First-principles data

## non-crystalline SiO2 with 4.1 surface OH per nm², reaction O-H* + O-Si(nPr)Cl2* → (O)2Si(nPr)Cl* + HCl (later ligand exchange; following O-H* + Si(nPr)Cl3 → O-Si(nPr)Cl2* + HCl; the grafted Si is bonded to one O of the surface), surface cell area 1.45 nm²
ωB97M-V//r2SCAN+rVV10 with a CCSD(T) cluster correction results
remark: r2SCAN+rVV10 missed its lab check on barriers; a higher saddle may lie on the way; one patch of a glass that a learned potential made
forward activation energy: 1.53 eV
reverse barrier from the adsorbed products: 1.31 eV

## dimerized Si(100)-(2×1) surface saturated with one H atom per dimer atom, reaction Si-H* + SiH3Cl → Si-SiH2Cl* + H2, 1.18 nm² surface unit cell
r2SCAN+rVV10 results
remark: this method missed its lab check on barriers
ETS − EIS, with the adsorbed state as initial state (IS): 2.02 eV
transition-state level, with the zero of energy at the separated reactants: 1.76 eV

## beta-Si3N4 (0001) with 6.0 OH and 6.0 NH groups per nm², reaction O-H* + HfCp2Cl2 → O-Hf(C5H5)2Cl* + HCl (HfCp2Cl2 = dichlorobis(cyclopentadienyl)hafnium), 1.50 nm² surface unit cell
HSE06-D3(BJ)//r2SCAN+rVV10 results
remark: r2SCAN+rVV10 missed its lab check on barriers; the saddle may be that of another motion; the slab has a lower form
ETS − EIS, with the adsorbed state as initial state (IS): 0.86 eV
transition-state level, with the zero of energy at the separated reactants: -0.02 eV